Q: What does HSE06-D3(BJ)//r2SCAN+rVV10 give for the reaction Mo(NMe2)4 → Mo(NMe2)3* + NMe2* (Mo(NMe2)4 = tetrakis(dimethylamido)molybdenum) on amorphous HfO2 with 6.7 OH per nm² (1.19 nm² cell) (remark: not checked against measurements; one patch of a glass that a learned potential made; other bonds change too)?
A: The ΔE, separated reactants → adsorbed products, annealed surface is -0.21 eV.